Q: What does N12-SX give for the (010) surface of Sc4S5Se (space group C2/m) (3.7 Å film) (remark: doubtful: it includes the strain energy of another functional's geometry)?
A: The surface energy γ is 0.60 J/m^2.

Task: estimate the HSE result for the C49 HfGe<sub>2</sub> (110) surface (7.3 Å film) (remark: doubtful: it includes the strain energy of another functional's geometry).
Answer: surface energy γ 1.65 J/m^2

Task: estimate the HSE12s result for the Sc<sub>5</sub>AsSe<sub>5</sub> (100) surface (space group C2/m, #12) (5.7 Å film) (remark: doubtful: it includes the strain energy of another functional's geometry).
Answer: surface energy γ 1.38 J/m^2

Q: What does HSE give for the PdAgS<sub>4</sub> (010) surface (space group P2/c, #13) (7.7 Å film) (remark: doubtful: it includes the strain energy of another functional's geometry)?
A: The surface energy γ is 0.11 J/m^2.